SrAu₁₀Zn₂ [P1̄], neutral zinc antisite on the gold site (site 2 of 6), 26-atom supercell by BEEF-vdW -> N(E) within ~0.4 eV of E_F 0.283 states/eV per atom
zinc metasilicate ilmenite by DD-RSH-CAM -> theoretical largest E_g near the Fermi energy 7.902 eV, theoretical E_gap (HOMO-LUMO) 7.902 eV
LaYCrN4 [P21/m] by PBEsol -> bulk modulus 110 GPa
RhCo, slab model of the (110) surface, ~9 Å slab cut parallel to {100} of the cubic parent structure, with Nb occupying the outermost Co sites by PBEsol -> net spin moment 0.52 μB per atom
Pd3In [P63/mmc], (0001) surface, 6.8 Å film by r2SCAN+rVV10 (remark: doubtful) -> N(E) within ~0.2 eV of E_F 0.723 states/eV per atom
ordered Al₀.₂₅In₀.₇₅P [Cmce] by r2SCAN -> N(E) within ~0.4 eV of E_F 0.242 states/eV per atom
RaCoN₃(010) surface [C2/m], 8.9 Å thick by HISS -> theoretical minimum direct energy gap 0.581 eV
Ta₄Nb₄Cr₁₂CoNi₃ [C2/m] by PBEsol -> mean nearest-neighbour (NN) distance of cobalt for a coordination number of 6 2.457 Å, mean nearest-neighbour (NN) distance of nickel for a coordination number of 6 2.468 Å
Ag₂CoIrTe₄ [P2/m] by MACE-MPA-0 (machine-learned potential) -> alloy formation enthalpy from the R3̄m parent compounds AgIrTe₂ and AgCoTe₂ 16.68 meV/atom
Mg2VO3 [Immm], S substituting for O (site 2 of 2), 1 in 18 by mBEEF -> theoretical largest E_g near the Fermi energy 2.196 eV, theoretical E_gap (HOMO-LUMO) 2.196 eV
Ba₄Ag₃Ga [Pmm2], neutral barium vacancy (next to 5 Ag and 2 Ga), 32 atoms per supercell, pure elements as reference by mBEEF (remark: doubtful: it includes the strain energy of another functional's geometry) -> ΔE_f 1.58 eV
MgSc₂Hf(110) surface [P4/mmm], 4.5 Å thick by r2SCAN+SOC -> N(E) within ~0.2 eV of E_F 1.149 states/eV per atom